First-principles data

optB88-vdW//rev-vdW-DF2 gives the bond-breaking step H2O* → OH* + H* on oxygen-precovered ruthenium (10-15), 13.3 O nm⁻² (surface cell area 1.35 nm²) (remark: not checked against measurements; the layer rearranges into a higher form than its reference, and a lower one may exist; the search may have missed a lower arrangement of the layer) a reaction energy (each species adsorbed separately) of 1.08 eV.
ωB97M-V//r²SCAN+rVV10 predicts that the reaction O-H* + GaCl3 → O-GaCl2* + HCl on amorphous SiO2 with 4.1 OH per nm² (1.45 nm² cell) (remark: not checked against measurements; one patch of a glass that a learned potential made; the reference surface relaxed to a lower form; the slab has a lower form) has a reaction energy (from the separated reactants to the adsorbed products) of -0.49 eV, a reaction energy (from the separated reactants to the separated products) of -0.19 eV and a desorption energy of the gaseous product of 0.30 eV.
rev-vdW-DF2 gives the reaction Ru(tmm)(CO)* → Ru(CO)* + tmm* on Al-terminated RuAl(100) (tmm: trimethylenemethane) (remark: this method puts whole depositions too far uphill) a reaction energy (each species adsorbed separately) of 0.08 eV.
PBE0-D3(BJ) on r²SCAN+rVV10 geometries predicts that the reaction P-O + NH3 → P-NH2 + H-O of one molecule with one P-O bond in Si32P4O74 supercell representing PSG with Si/P = 8 (for one 1.56 Å bond taken as typical, with O (linking 1 P and 1 Si at 143°) displaced from the attacked P (4-fold coordinated by O)) (remark: the same calculation in r2SCAN+rVV10 missed its lab check on reaction energies; the glass is a bond-switching model) has a reaction energy (from the free gas and the empty glass, negative if favourable) of 0.01 eV.
optB88-vdW//rev-vdW-DF2 predicts that the reaction CF2C(O)O* → CFC(O)O* + F* on Cu(111) (remark: not checked against measurements) has a reaction energy (each species adsorbed separately) of 0.10 eV.
r²SCAN+rVV10 gives the reaction O-H* + MoCl5 → O-MoCl4* + HCl at a full inhibitor layer of aniline (bound by aniline + OH* → C6H6N* + H2O; 4.2 per nm²), less one molecule per cell, on a-HfO2 with a surface OH coverage of 6.7 per nm² (1.19 nm² supercell) (remark: not checked against measurements; one patch of a glass that a learned potential made; other bonds change too) a reaction energy (from the separated reactants to the adsorbed products) of -1.29 eV and a reaction energy (from the separated reactants to the separated products) of -1.58 eV.
optB88-vdW//r²SCAN+rVV10 gives the reaction [C2H3O2]* + MoF6 → F* + [C2H3O2]MoF5* at a full inhibitor layer of acetic acid (bound by AcOH + OH* → C2H3O2* + H2O; 5.4 per nm²) on amorphous Al2O3 with 7.2 OH per nm² (1.11 nm² cell) (remark: not checked against measurements; one patch of a glass that a learned potential made; other bonds change too; the reference layer relaxed to a lower form; the slab has a lower form) a reaction energy (from the separated reactants to the adsorbed products) of 1.17 eV.
RPBE//r²SCAN+rVV10 gives the etch step *WOCl2 + *Cl → WOCl3(g) (the W is an adatom, and takes Cl from the terrace) on W(110) with 0.9×10¹⁴ cm⁻² Cl adsorbed on the terrace (1.13 nm² surface cell) (remark: not checked against measurements) a reaction energy (to the adsorbed products, before desorption) of 1.10 eV and a reaction energy (to the adsorbed product in its lowest form found) of 0.83 eV.
optB88-vdW//rev-vdW-DF2 gives transfer of one H atom from adsorbed cyclo[CH2CH2CH2CHCH] to the surface, giving cyclo[CH2CH2CHCHCH]*, on the silicon-terminated (111) facet of NiSi2 (remark: not checked against measurements) a reaction energy (each species adsorbed separately) of 0.19 eV.
HSE06-D3(BJ)//r²SCAN+rVV10 predicts that the reaction In(CH3)2* → InCH3* + CH3* (decomposition of an adsorbed fragment; the group's CH3 moves to a surface Ge atom that is bonded to its site, and its In atom bonds to a surface Ge atom that is two bonds from its site) at neighbouring atoms of two dimers in one row (Ge-In(CH3)2 and Ge-CH3) on otherwise clean Ge(001)-2×1 (2.56 nm² cell) (remark: not checked against measurements; the surface rearranged as it relaxed) has a reaction energy of -0.95 eV.
HSE06-D3(BJ)//r²SCAN+rVV10 predicts that the reaction N-H* + MoO2Cl2 → N-MoO2Cl* + HCl at a full inhibitor layer of 1,2-ethanedithiol (bound by ethanedithiol + NH2* → C2H5S2* + NH3; 3.4 per nm²), less one molecule per cell, on amorphous Si3N4 with 4.3 NH2 and 4.3 NH per nm² (1.16 nm² cell) (remark: not checked against measurements; its edge-sharing tetrahedra may be unusually reactive; one patch of a glass that a learned potential made; the reference layer relaxed to a lower form; the slab has a lower form) has a reaction energy (from the separated reactants to the adsorbed products) of -0.58 eV and a reaction energy (from the separated reactants to the separated products) of -0.19 eV.
RPBE//r²SCAN+rVV10 gives the etch step *Zr + *OH + HCl(g) + H2O(g) → *Zr-Cl + H2O(g) + H2O(g) (HCl turning OH into H2O, with H2O as the proton's relay) on OH-covered m-ZrO2(-111) with 4.5 nm⁻² bridge-bonded OH (1.33 nm² surface cell) (remark: not checked against measurements) a reaction energy (from the separated reactants to the separated products) of -0.44 eV, a reaction energy (from the separated reactants to the separated products, at the best site found) of -0.54 eV and a reaction energy (from the separated reactants to the adsorbed products, before desorption) of -1.52 eV.